Crystal, System, Functional, Remark, Result
adsorbed Al(C₂H₅)Cl splitting into adsorbed AlCl and C₂H₅ on θ-CuAl₂(101) (Al/Cu-terminated), -, harmonic transition-state theory on rev-vdW-DF2, this method missed its lab check on barriers, "log10 of the forward rate constant in s⁻¹ (200 °C) 4.4; log10 of the forward rate constant in s⁻¹ (300 °C) 5.8; log10 of the forward rate constant in s⁻¹ (400 °C) 6.8; log10 of the backward rate constant in s⁻¹ (300 °C, per site at unit coverages) 6.3"
"RuCp2 adsorbed on AlN(0001), with OH on three in four of the top Al atoms and H2O on the rest", "coverage 1.00 per nm², intact", r²SCAN+rVV10, "the slab has an unscreened polarization field; the surface is metastable, as it has a lower form; a bond of the surface opens", deformation energy of the surface 0.02 eV; deformation energy of the adsorbate 0.00 eV; interaction energy of the deformed adsorbate and surface -0.58 eV; nonlocal dispersion term of the adsorption energy -0.39 eV
Ag in place of one Ru atom 2.3 Å below the Ru(10-11) surface, -, rev-vdW-DF2, this method missed its lab check on pure metals, "substitution energy (Ag taken from solid Ag, Ru returned to solid Ru) 2.16 eV; segregation energy (from the like site 4.4 Å deep, negative if this site is favored) 0.39 eV"
In vacancy near the Al₂O₃/InP(001) interface with In termination, "6.5 Å into the InP from interface 1, the upper cation-terminated (001) face of InP against Al2O3, at a site bonded to 4 P", HISS, one site in one model; the defect moves or rebonds away from this site; the same calculation in HSE06 missed its lab check, effective correlation energy U (charge -1) -0.74 eV; effective correlation energy U (charge -2) 0.48 eV
alpha-quartz SiO₂(0001) bearing 9.7 geminal silanol groups per square nanometer, "F atom (bonded to Ti; accepting an H bond from O; one of 4 alike) of intact adsorbed TiF4, coverage 0.70 per nm²", PBEsol ΔSCF on r²SCAN+rVV10 geometries, "its lab check passed, but had no case like this", "core-level F 1s binding energy (from the vacuum level of the adsorbate-free surface, calibrated to one measured line) 690.22 eV"
Co(CO)₃* dissociation to Co(CO)₂* and CO* on the Si-terminated CoSi₂(111) surface at a precoverage of 2.7 Co nm⁻², 1.12 nm² cell, rev-vdW-DF2, this method missed its lab check on clean surfaces' barriers, activation barrier from the adsorbed reactant 0.11 eV
amorphous Ga-Zn oxide (Ga:Zn = 1:5), "O atom (neighbours Zn at 1.90 Å (which has 4 O), Zn at 1.94 Å (3 O), Zn at 2.01 Å (4 O), Zn at 2.06 Å (3 O); 2.82 Å from the defect) at an O vacancy (charge 0; the missing O was bonded to 4 Zn; nearest metals Zn at 1.5 Å, Zn at 1.7 Å, Zn at 2.0 Å, Zn at 2.1 Å and Zn at 2.8 Å), 1 eV broadening, energy scale calibrated to ZnO's measured peak", r²SCAN with a full core hole, such values missed their lab check; a learned potential made the glass, onset of the O K-edge absorption (where the cross-section reaches 0.25 Mb) 531.62 eV; centroid of the O K-edge absorption (over 528 to 548 eV) 538.63 eV; peak energy of the O K-edge absorption (1st of 3 peaks) 536.3 eV; peak energy of the O K-edge absorption (2nd of 3 peaks) 543.3 eV; peak energy of the O K-edge absorption (3rd of 3 peaks) 545.5 eV
bare GaN(10-10), "band of the skeletal bend at N bonded to two C, Ga and Hf (mixed with the skeletal bend at Ga bonded to four N; one mode per cell) at the reacting site after the step Hf(NMe2)4 → Hf(NMe2)3* + NMe2*, 1.0 nm² cell", rev-vdW-DF2, not checked against measurements; the product may have lower forms, "infrared intensity (per cell, field normal to the surface) 0.4 km/mol"